We ran r2SCAN+rVV10 on O2/fluorinated anatase-TiO2(001), 4.7 nm⁻² terminal F (adsorbed without dissociation, 0.78/nm²) (remark: the real surface's reconstruction is left out) and found that its shortest nonbonded distance from adsorbate O to surface Ti is 3.32 Å and its largest change in O-O bond length on adsorption is 0.000 Å.